Formula; Case; Theory; Remark; Lowest single-hop barrier from metal-bound H to hydroxyl, charge state +1 [eV]
an O vacancy holding one H in amorphous InGaZnO4; mean over 7 sites with 1 In + 1 Ga + 1 Zn around the site; hybrid DFT (HSE06); "a learned potential made the glass; not checked against measurements; in r2SCAN it would probably ionise first at some sites"; 1.32